formula; space group; case; functional; remark; formation energy from the elements [eV atom⁻¹]; experiment
CoNiTe4; P-3m1; 1/1 SL; DFT-PBE; doubtful: it includes the strain energy of another functional's geometry; -0.20; -
PdPb4; Ccce; -; DFT-PBE; -; -0.11; -
CdSO4; Cmcm; -; DFT (LDA); doubtful: it includes the strain energy of another functional's geometry; -1.68; CdSO4 (Pmn21): formation enthalpy = -935 kJ/mol (298 K)
ZrAsBr; -; nanosheet; PBE+D3(BJ); -; -0.90; -